DFT results

Within RPBE, Fe₅B₂P(001) (space group I4/mcm, #140) (remark: on (001), next to Fe) is found to have a dissociative adsorption barrier of gas-phase H₂O (RPBE) of 0.81 eV, a H₂O dissociation TS energy (RPBE) of 0.81 eV and a final-state energy EFS for H₂O dissociation (adjacent fragments, RPBE) of 0.20 eV.
Within RPBE, TaMnCo₄(111) (space group F4̄3m, #216) (remark: on the Mn side of (111), O next to Mn, H to Co, Mn and Ta) is found to have a dissociative adsorption barrier of gas-phase H₂O (RPBE) of 0.32 eV, a DFT-RPBE H₂O dissociation barrier relative to the adsorbed molecule of 0.64 eV and a H₂O dissociation TS energy (RPBE) of 0.32 eV.
Fe₂Ni(131) (space group Cmcm, #63) was studied in RPBE (remark: on (131), O next to Fe, H to Fe and Ni), where its dissociative adsorption barrier of gas-phase H₂O (RPBE) equals 0.57 eV, its DFT-RPBE H₂O dissociation barrier relative to the adsorbed molecule equals 0.78 eV, its H₂O dissociation TS energy (RPBE) equals 0.574 eV and its final-state energy EFS for H₂O dissociation (adjacent fragments, RPBE) equals -0.53 eV.
Li(100) (space group Fm3̄m, #225) was studied in RPBE (remark: on (100), with the saddle 0.18 eV below the gas), where its dissociative adsorption barrier of gas-phase H₂O (RPBE) equals 0.00 eV.
Within RPBE, the (001) surface of Nb7B4C4 (space group Immm) (remark: on (001), O next to Nb, H to C and Nb) is found to have a dissociative adsorption barrier of gas-phase H₂O (RPBE) of 0.43 eV, a DFT-RPBE H₂O dissociation barrier relative to the adsorbed molecule of 0.69 eV and a H₂O dissociation TS energy (RPBE) of 0.432 eV.
LaCoGe₂(131) (space group Cmcm, #63) was studied in RPBE (remark: on (131), O next to La, H to Co and La), where its dissociative adsorption barrier of gas-phase H₂O (RPBE) equals 0.03 eV, its DFT-RPBE H₂O dissociation barrier relative to the adsorbed molecule equals 0.53 eV, its H₂O dissociation TS energy (RPBE) equals 0.026 eV and its final-state energy EFS for H₂O dissociation (adjacent fragments, RPBE) equals -0.73 eV.
LaB₂C(0001) (space group R3̄m, #166) was studied in RPBE (remark: on the second side of (0001), with the saddle 0.28 eV below the gas), where its dissociative adsorption barrier of gas-phase H₂O (RPBE) equals 0.00 eV.
ScHf₂Sb(010) (space group Cmcm, #63) was studied in RPBE (remark: on (010), O next to Sc, H to Sb and Sc), where its dissociative adsorption barrier of gas-phase H₂O (RPBE) equals 0.25 eV, its DFT-RPBE H₂O dissociation barrier relative to the adsorbed molecule equals 0.85 eV and its H₂O dissociation TS energy (RPBE) equals 0.253 eV.